Computed values

* LaCeOs2P2O2 [P4mm]: r²SCAN formation enthalpy -2.08 eV per atom
* NaSr2LaSe4 [P2/m]: r2SCAN+rVV10 formation enthalpy -2.18 eV per atom
* Tl2InNpS4 [P2/m]: r2SCAN+rVV10 formation enthalpy -1.05 eV per atom
* Cs3AcBi2Te6 [C2/m]: r2SCAN+rVV10 formation enthalpy -1.08 eV per atom
* Mn [Cmcm]: r²SCAN formation enthalpy 0.08 eV per atom; vs experiment: Mn (β, P4332): formation enthalpy = 2 kJ/mol (298 K)
* Y2InAlC [P4/mmm]: r²SCAN formation enthalpy -0.53 eV per atom
* SrCaSi2 [Pmc21]: r²SCAN formation enthalpy -0.55 eV per atom
* C7H6FNO4 [C2/c]: r2SCAN+rVV10 formation enthalpy -0.65 eV per atom
* Pd3AuB [Amm2]: r²SCAN formation enthalpy -0.17 eV per atom
* Y4Rh2Cu [R-3m]: r²SCAN formation enthalpy -0.57 eV per atom
* ScCr2B6 [Immm]: r²SCAN formation enthalpy -0.50 eV per atom
* Ca8P5H [I-4]: r²SCAN formation enthalpy -1.24 eV per atom